Simulation summary

adsorbed NH2 on Ru(0001) (cyclopentadienyl precoverage 1.3 nm⁻²) (periodic surface cell of 1.59 square nanometres) was studied in optB88-vdW//rev-vdW-DF2 (remark: the same calculation in rev-vdW-DF2 missed its lab check on clean surfaces), where its formation energy ΔE_f with respect to gaseous NH3 and H2 equals -0.69 eV.
Within scalar-relativistic PBE0, a pair of neutral S and Xe atoms in vacuum (different orbitals for different spins, lowest state found) (remark: unlike r2SCAN's) is found to have a N_α − N_β at R = 0.6 Å of 4.
Within PBEsol + Boltzmann transport with a constant mean free path, LaIrIn2 in Cmcm, no. 63 (after r2SCAN structural relaxation, unit cell with a < c < b) (remark: not checked against measurements) is found to have an orbital MR (B ⊥ I, Bλ = 100 T nm, three-axis average) of 1.6 %, an orbital MR (B ⊥ I, Bλ = 1000 T nm, three-axis average) of 41 %, a longitudinal orbital MR (three-axis average, field × mean free path = 100 T nm) of 0.63 % and a longitudinal orbital MR (three-axis average, field × mean free path = 1000 T nm) of 16 %.
A C atom (in C5HF6O2; bonded to H and 2 C) of reacted hexafluoroacetylacetone (enol) (split into C5HF6O2 (on Si) and H (on O)) on dehydrated amorphous SiO2 with strained, exposed Si sites and 1.4 free OH/nm² (at a coverage of 0.69/nm²) was studied in PBEsol ΔSCF on r²SCAN+rVV10 geometries (remark: not checked against measurements; one small patch, and a learned potential made the glass; the surface is metastable, as it has a lower form; other products may be lower), where its C 1s BE shift from C bonded to H and 2 C in Hhfac vapor equals -0.61 eV.
a pair of neutral Sn and Ta atoms in vacuum (most stable electronic state found, E = 0 for the dissociated atoms) was studied in scalar-relativistic ωB97M-V (remark: not checked against measurements; lacks spin-orbit coupling, which matters here), where its interaction energy at a separation of 1.1 Å equals 180.7 eV, its interaction energy at a separation of 1.2 Å equals 119.1 eV, its interaction energy at a separation of 1.3 Å equals 78.57 eV, its interaction energy at a separation of 1.4 Å equals 51.95 eV, its interaction energy at a separation of 1.5 Å equals 34.39 eV and its interaction energy at a separation of 1.6 Å equals 22.61 eV.
Sr2SnO4 in P4_2/ncm, no. 138 was studied in LDA, where its ε_s (at 0 K) equals 14.
Within rev-vdW-DF2, Al(CH3)ClF* → Al(CH3)F* + Cl* on the Al-terminated Al3Ta(110) surface (remark: this method missed its lab check) is found to have an intrinsic activation energy of the surface step, from the adsorbed reactant of 0.54 eV and a transition-state energy referenced to the vapor-phase reactant of -1.51 eV.
Within r²SCAN, Pca2₁ ZrO2 (epitaxially strained to the (111) plane of the polar phase at -2% biaxial strain, in its own lowest-energy orientation) (remark: not checked against measurements) is found to have a film energy relative to the polar orthorhombic phase (Pca2_1) film of -0.4 meV per formula unit.
Within r²SCAN+rVV10, the band of the bend of SiH bonded to Ge (one mode per cell) at the reacting site after the step SiH3* → SiH* + H2(g) (at two bonded surface atoms (Ge-SiH3 and Ge-H)) on H/Ge(110) (H-capped everywhere but the reacting site) (slab model with a cell area of 1.4 nm²) (remark: not checked against measurements; this method's intensities are noisy on Si and Ge, and weak ones by twofold or more; the product may have lower forms) is found to have an IR band intensity per simulation cell (electric field along the surface normal) of 0.3 km/mol.
Within transition-state theory on CCSD(T)//ωB97M-V with Lindemann falloff, the gas-phase reaction CH3CH(CH3)NCCH2 → CH3CHCH2 + CH2CNH (remark: the same calculation in ωB97M-V missed its lab check on main-group rates) is found to have a log10(k/s⁻¹) at 300 °C and 100 Pa N2 of -10.9.
An O atom (bonded to 2 In and 2 Zn; 2.81 Å from the defect) at interstitial H (charge +1; as a hydroxyl; nearest metals Zn at 2.2 Å, Zn at 2.4 Å, Zn at 2.7 Å, In at 2.7 Å and In at 2.9 Å) in amorphous InGaZnO4 was studied in HSE06 on r²SCAN geometries (remark: such values missed their lab check; a learned potential made the glass), where its ¹⁷O C_Q equals -2.53 MHz.
N on O's site in amorphous Ga-Zn oxide (Ga:Zn = 1:5) (at an O site originally bonded to Ga at 1.82 Å, Ga at 1.84 Å, Zn at 1.98 Å) was studied in DD-PBE0 (remark: a learned potential made the glass; not checked against measurements, and a related check on crystals missed; a single hole may be bound too weakly; one site in one model), where its effective correlation energy U_eff equals 1.19 eV.
Within r²SCAN+rVV10//rev-vdW-DF2, the detachment of one carbon atom from a C4* star to form CCC* and C* on CoSi2(111) with Si termination (star-C4: three bare carbon atoms around a fourth) (remark: not checked against measurements; the surface itself rearranges) is found to have a reaction energy for separately adsorbed reactants and products of 0.23 eV.
the gas-phase reaction ZnH(iPr) → Zn + C3H8 was studied in ωB97M-V//PBE0-D3(BJ) (remark: not checked against measurements), where its ΔrH(298 K) equals -56.2 kJ mol⁻¹, its ΔG (298 K, 1 bar) equals -87 kJ mol⁻¹, its ΔG (500 K, 1 bar) equals -107 kJ mol⁻¹ and its ΔG (700 K, 1 bar) equals -126 kJ mol⁻¹.
gas-phase ligand exchange between ZrF4 and Si2H6 to form ZrHF3 and SiH3SiH2F was studied in CCSD(T)//ωB97X-D3(BJ) (remark: not checked against measurements; the saddle lies below the separated products; its basis overbinds saddles with such heavy atoms, so the barrier is probably too low), where its ΔH‡(298 K) relative to separated reactants on the singlet surface equals 91.4 kJ mol⁻¹.
Mg on Hf's site at the I2 stacking fault on (0001) in Hf in P6_3/mmc, no. 194 was studied in RPBE on r²SCAN geometries (remark: not checked against measurements), where its ΔE_seg (site adjacent to the fault plane, nearest position, negative = segregation favored) equals -0.152 eV.
an isolated pair of neutral C and Al atoms (lowest electronic state found, relative to the separate atoms) was studied in scalar-relativistic LDA (remark: not checked against measurements), where its interaction energy at a separation of 0.7 Å equals 79.13 eV, its interaction energy at a separation of 0.8 Å equals 50.74 eV, its interaction energy at a separation of 0.9 Å equals 33.48 eV, its interaction energy at a separation of 1 Å equals 21.82 eV, its interaction energy at a separation of 1.1 Å equals 13.52 eV and its interaction energy at a separation of 1.2 Å equals 7.705 eV.
Within scalar-relativistic LDA, an isolated pair of neutral Ni and Hg atoms (lowest electronic state found, head-on collision, by centre-of-mass energy) (remark: not checked against measurements) is found to have a minimum approach distance at an energy of 1000 eV of 0.660 Å and a minimum approach distance at an energy of 3000 eV of 0.4852 Å.
a coherent rutile TiO2/SiO2 multilayer with periodic (110) stacking (1 and 1 cation planes in turn, stress-free, space group Pmm2, the ideal rutile cell's axes a ≤ b, single domain at 0 K and fixed strain) was studied in LDA (remark: the same calculation in r2SCAN+rVV10 missed its lab check; the cell is polar, so this may be a frozen ferroelectric's response; undoped rutile TiO2 comes out much too soft), where its smallest principal value of the zero-frequency dielectric tensor equals 24.4, its intermediate principal static dielectric constant equals 34.0 and its largest principal component of the total (electronic + ionic) static dielectric tensor equals 42.1.
Within HSE06 ΔSCF on r²SCAN+rVV10 geometries, a surface N atom (bonded to H and Si, and to Ti of the adsorbate; accepting an H bond from N; 0.1 Å above the adsorbate-free surface's top heavy atom) beside intact adsorbed TiI4 on (0001)-oriented β-Si3N4 with surface concentrations of 6.0 × 10¹⁴ NH2/cm² and 6.0 × 10¹⁴ NH/cm² (at a coverage of 0.67/nm²) (remark: its lab check passed, but had no case like this; a bond of the surface opens) is found to have a N 1s binding energy (referenced to the vacuum level of the adsorbate-free surface, calibrated to one measured line) of 400.92 eV and a N 1s binding energy shift relative to the substrate peak of 0.48 eV.
Within r²SCAN-D4//ωB97X-D3(BJ), the gas-phase dissociative electron attachment e⁻ + BMe3(AsH3) → BMe2(AsH3) + CH3⁻ (remark: not checked against measurements) is found to have a thermodynamic energy threshold E_thr at 0 K of 3.70 eV.
a pair of neutral Na and Au atoms in vacuum (lowest state identified, atoms colliding head-on, vs. initial relative kinetic energy) was studied in scalar-relativistic LDA (remark: not checked against measurements), where its minimum approach distance at an energy of 1000 eV equals 0.543 Å and its minimum approach distance at an energy of 3000 eV equals 0.3733 Å.
Pd16S7 in I-43m (r2SCAN structure) was studied in HSE06, where its average Fermi velocity equals 2.28 ×10⁵ m/s.
Within PBEsol on r²SCAN+rVV10 geometries, a free-standing (001) film of 6 cation layers cut from polar orthorhombic (Pca21) Hf0.5Zr0.5O2 (polar axis c, Hf and Zr in alternate planes, 1×2 cell, with 2 × (OH⁻ added on the positive face and H⁺ added on the negative face), doped with 1 Ge for Hf per 53 Å² cell, dopants in the outermost cation layer at the polarization's positive face) (remark: not checked against measurements) is found to have a solution energy (rutile GeO2 consumed, monoclinic HfO2 formed) of -0.416 eV per Ge.
Within r²SCAN+rVV10//rev-vdW-DF2, an adlayer of atomic F on Co(0001) (0.85 nm² cell) (remark: not checked against measurements; at best metastable in rev-vdW-DF2; its magnetic state may differ from rev-vdW-DF2's; may be far too high, as forms that rebuild the surface were set aside) is found to have an average formation energy per adsorbate at a coverage of 21.2 nm⁻², relative to gas-phase F2 of -1.90 eV.
Within HSE06 on r²SCAN geometries, an O atom (bonded to 3 Ga; 3.02 Å from the defect) at an O vacancy holding two H (charge +2; as one H on metal and a hydroxyl; the missing O was bonded to 3 Ga; nearest metals Ga at 1.8 Å, Ga at 1.8 Å, Ga at 2.6 Å, Ga at 3.1 Å and Ga at 3.5 Å) in amorphous Ga2O3 (remark: such values missed their lab check; a learned potential made the glass) is found to have a ¹⁷O C_Q of 6.07 MHz.
the gas-phase dissociative ionization e⁻ + PMe2(NEt2) → PMe(NEt2) + CH3⁺ + 2 e⁻ was studied in B2GP-PLYP-D3(BJ)//ωB97X-D3(BJ) (remark: not checked against measurements), where its thermodynamic energy threshold E_thr at 0 K equals 12.61 eV.
the aqueous conversion of [Ga(C3H6NO2)(H2O)4]²⁺ (octahedral, singlet, ligand bound by 1 amine N and 1 carboxyl O) to [Ga(C3H7NO2)(OH)(H2O)3]²⁺ (octahedral, singlet, ligand bound by 2 carboxyl O, protonated at amine N) (balanced by liquid water; ligand, in any protonation state: L-alaninate) was studied in LC-ωPBE-D3(BJ)/SMD//B3LYP-D4 with no outer waters (remark: not checked against measurements), where its change in standard Gibbs free energy at 25 °C equals 20.2 kJ mol⁻¹.
Within rev-vdW-DF2, CHCHCC adsorbed on the Mo(111) surface is found to have a q_Bader(ads) of -2.13 e, a work function change upon adsorption at one adsorbate per 1.2 nm² of -0.11 eV and an ω_max of the adsorbate (harmonic) of 3017 cm-1.
a 4-layer MoSe2 slab with the stacking sequence AbA-BaB-AbA-BaB (stacking notation starts at the bottom, capitals mark anions) was studied in rev-vdW-DF2 (remark: not checked against measurements), where its difference in mean electrostatic potential at the atomic sites (layer 2 minus layer 1, counted from the bottom) equals 9.7 mV, its difference in mean electrostatic potential at the atomic sites (layer 3 minus layer 2, counted from the bottom) equals 0.0 mV and its difference in mean electrostatic potential at the atomic sites (layer 4 minus layer 3, counted from the bottom) equals -9.7 mV.
An In atom (bonded to 6 O; 2.57 Å from the defect) at interstitial H (charge -1; as H on metal; nearest metals In at 1.8 Å, In at 2.2 Å, Ga at 2.3 Å, In at 2.6 Å and Ga at 3.5 Å) in indium gallium oxide (amorphous, 2 In per 1 Ga) was studied in r²SCAN (remark: not checked against measurements; a learned potential made the glass; usually not the lowest form at this charge; without the cell's charged background, about 0.2 eV higher per unit of positive charge; with the core hole its sign may differ), where its initial-state In 1s binding energy relative to the average for indium in the defect-free film equals 0.62 eV and its initial-state chemical shift of the In 1s XPS binding energy from the same atom's defect-free value equals 0.24 eV.
Within LAK on r²SCAN geometries, an O atom (bonded to 1 Ga and 2 Zn; 3.98 Å from the defect) at interstitial H (charge -1; as a hydroxyl; nearest metals Zn at 2.5 Å, Zn at 2.5 Å, In at 2.6 Å, In at 2.9 Å and In at 3.0 Å) in amorphous In-Ga-Zn oxide (In:Ga:Zn = 4:2:3) (remark: such values missed their lab check; a learned potential made the glass; it may ionize in a larger cell; metals trap two of the electrons, and in HSE06 such forms are almost never as stable as charge +1) is found to have a ¹⁷O C_Q of 4.55 MHz.